{"compound": "Eu2SiO4", "space_group": "P21", "method": "r²SCAN", "ρ [g/cc]": 6.42, "cohesive energy [eV atom⁻¹]": 6.07, "expt.": "Eu2SiO4 (monoclinic, P21/c): density = 6.67 g/cm³ (single crystal, 293 K)"}
{"compound": "CeRh3B", "space_group": "Pm-3m", "method": "PBE", "ρ [g/cc]": 10.07, "ΔE vs. competing phases [meV/atom]": -22, "cohesive energy [eV atom⁻¹]": 6.31, "DOS at EF [per eV per atom]": 0.66}
{"compound": "defect chalcopyrite CdAl₂S₄", "space_group": "I4̄, tetragonal", "method": "r²SCAN", "ρ [g/cc]": 3.07, "ΔE vs. competing phases [meV/atom]": -41, "expt.": "density = 3.06 g/cm³ (thiogallate)"}
{"compound": "orthorhombic TlLu₂CuS₄", "space_group": "Cmcm, orthorhombic", "method": "r2SCAN+rVV10", "ρ [g/cc]": 7.18, "ΔE vs. competing phases [meV/atom]": -4, "cohesive energy [eV atom⁻¹]": 5.13}
{"compound": "Lu3B16", "space_group": "Amm2", "method": "r²SCAN", "ρ [g/cc]": 5.97, "ΔE vs. competing phases [meV/atom]": 92, "cohesive energy [eV atom⁻¹]": 6.29, "DOS at EF [per eV per atom]": 0.15}
{"compound": "TlAlTe2", "space_group": "I4/mcm", "method": "r2SCAN+rVV10", "ρ [g/cc]": 6.52, "cohesive energy [eV atom⁻¹]": 3.33}
{"compound": "rhombohedral CsMgH₃", "space_group": "R3̄m, rhombohedral", "method": "r²SCAN", "ρ [g/cc]": 3.21, "ΔE vs. competing phases [meV/atom]": -1, "cohesive energy [eV atom⁻¹]": 2.22}
{"compound": "cubic Ti₃AuN", "space_group": "Pm3̄m, cubic", "method": "r²SCAN", "ρ [g/cc]": 8.44, "ΔE vs. competing phases [meV/atom]": -72, "cohesive energy [eV atom⁻¹]": 5.59, "DOS at EF [per eV per atom]": 0.84}
{"compound": "orthorhombic Li₂CrMoO₄", "space_group": "Pmc2₁, orthorhombic", "method": "r²SCAN", "ρ [g/cc]": 5.20, "ΔE vs. competing phases [meV/atom]": 135, "cohesive energy [eV atom⁻¹]": 5.08, "DOS at EF [per eV per atom]": 0.05}
{"compound": "hexagonal Li₂ZnB₂", "space_group": "P6̄m2, hexagonal", "method": "PBE", "ρ [g/cc]": 2.79, "ΔE vs. competing phases [meV/atom]": 89, "cohesive energy [eV atom⁻¹]": 3.49, "DOS at EF [per eV per atom]": 0.22}
{"compound": "orthorhombic LuThPt₂", "space_group": "Pmn2₁, orthorhombic", "method": "r²SCAN", "ρ [g/cc]": 14.66, "ΔE vs. competing phases [meV/atom]": 31, "cohesive energy [eV atom⁻¹]": 6.74, "DOS at EF [per eV per atom]": 0.73}
{"compound": "rhombohedral V₂CoB₆", "space_group": "R3̄m, rhombohedral", "method": "r²SCAN", "ρ [g/cc]": 5.32, "cohesive energy [eV atom⁻¹]": 6.15, "DOS at EF [per eV per atom]": 0.248}
{"compound": "orthorhombic PaIrIn", "space_group": "Pnma, orthorhombic", "system": "spin polarisation off", "method": "r²SCAN", "ρ [g/cc]": 13.86, "cohesive energy [eV atom⁻¹]": 5.97, "DOS at EF [per eV per atom]": 1.198}
{"compound": "monoclinic Na₂SiSe₃", "space_group": "C2/m, monoclinic", "method": "r²SCAN", "ρ [g/cc]": 2.99, "ΔE vs. competing phases [meV/atom]": 179, "cohesive energy [eV atom⁻¹]": 3.24}
{"compound": "orthorhombic LiCl·6H₂O", "space_group": "Fmm2, orthorhombic", "method": "r2SCAN+D3", "ρ [g/cc]": 1.64, "ΔE vs. competing phases [meV/atom]": 26}
{"compound": "anatase-type ZrO₂", "method": "r²SCAN", "ρ [g/cc]": 4.75, "cohesive energy [eV atom⁻¹]": 7.48, "expt.": "ZrO2 (phase not stated): density = 6.1 g/cm³ (ceramic, approximate value), cohesive energy = 7.7 eV per atom (heat of atomization, solid oxide)"}